Task: estimate the HSE06 ΔSCF on r2SCAN+rVV10 geometries result for a surface O atom (bonded to Si, and to Ga of the adsorbate; 1.3 Å below the adsorbate-free surface's top heavy atom) beside reacted GaMe3 (split into C2H6Ga (on O) and C2H6 (with CH3 from the slab, with no bond to the surface)) on α-cristobalite SiO2(101) with 4.9 OCH3 per nm² (coverage 0.61 per nm²) (remark: its lab check passed, but had no case like this; other products may be lower).
Answer: core-level O 1s binding energy (from the vacuum level of the adsorbate-free surface, calibrated to one measured line) 535.19 eV and core-level O 1s binding-energy shift (relative to the substrate's own line) -1.61 eV

Q: What does r2SCAN on HSE06 geometries give for a complex of substitutional lutetium on the hafnium site and substitutional zirconium on the hafnium site (Lu_Hf–Zr_Hf) in monoclinic HfO2 (charge 0, spin 1/2, about C1 symmetry, nucleus: O with 3 Hf at 2.04 to 2.20 Å, 2.69 Å from the atom with the most spin) (remark: in a test radical the isotropic part was over 25% off the all-electron value)?
A: The isotropic ¹⁷O hyperfine coupling a is -14.4 MHz and the axial ¹⁷O hyperfine coupling b (A∥ = a + 2b) is -13.1 MHz.